Computed values

When an ordered monolayer of the thiol C18H38S (R-SH → RS* + ½ H2, R = octadecyl) on pristine (111) facet of Cu (1-molecule cell, 3.64 molecules/nm²) is calculated with BEEF-vdW on rev-vdW-DF2 geometries (remark: not checked against measurements), the work function of the uncoated surface is 4.99 eV. We ran optB88-vdW on rev-vdW-DF2 geometries on an ordered monolayer of the thiol C12H23F3S (R-SH → RS* + ½ H2, R = 12,12,12-trifluorododecyl) on pristine (110) facet of Mo (1-molecule cell, 4.77 molecules/nm²) (remark: not checked against measurements; noisy by about 0.05 eV) and found that its work function of the uncoated surface is 4.85 eV.